Computed values

ordered In₀.₅Ga₁.₅O₃ (Pc, monoclinic) by PBE => ΔH_mix relative to In₂O₃ (Pbcn) and Ga₂O₃ (Pbcn) 15.39 meV atom⁻¹
Au₂P₃ (C2/m, monoclinic), Va_P[0] center (3-fold site), supercell of 30 atoms, under gold-rich conditions by PET-OMat-S (machine-learned potential) => formation enthalpy 1.65 eV